Computed values

| Formula | Symmetry | System | Theory | Remark | Electron effective mass m* [mₑ] |
|---|---|---|---|---|---|
| triclinic SnC2N2Se2 | P-1, No. 2 | - | vdW-DF | - | 1.26 |
| monoclinic Zn3SeTe2 | Cc, No. 9 | - | TASK | - | 0.15 |
| rhombohedral C3H12BN (trimethylamine borane) | R3m, No. 160 | under an applied pressure of 3 GPa | DFT (LDA) | - | 1.45 |
| orthorhombic ordered Mo0.75W0.25S2 | Imm2, No. 44 | - | rVV10 | doubtful | 0.66 |
| rhombohedral Ag2SnCl6 | R-3, No. 148 | - | r²SCAN+D3(BJ) | - | 0.63 |
| CsCl-type cesium bromide | Pm-3m, No. 221 | -2.4% (110) biaxial strain | DFT-r2SCAN | - | 0.33 |
| tetragonal CaCdMo2O8 | I-4, No. 82 | - | vdW-DF-C09 | - | 1.10 |
| karrooite (magnesium dititanate) | - | - | DFT-PBEsol | doubtful | 1.77 |
| alpha-sodium monouranate | - | shear strain of +1.5% between the [010] and [100] directions | DFT-HSE06 | doubtful | 7.06 |
| monoclinic SnSe (tin monoselenide) | P21/m, No. 11 | uniaxial [100] strain of -2% | HISS+SOC | - | 0.22 |
| monoclinic As2SeSBr2 | Pm, No. 6 | - | DFT-PBEsol | doubtful | 0.27 |
| beta-tellurium dioxide | - | -4.5% (001) biaxial strain | AK13 | - | 0.60 |